DFT results

1. Ba2AgCu in R3m: HSE06 lowest optical phonon at the zone centre (negative if imaginary) 45.55 cm⁻¹
2. Be2Cd2S3Se in Amm2, #38, at 5 GPa: CAM-B3LYP calculated smallest direct gap 5.451 eV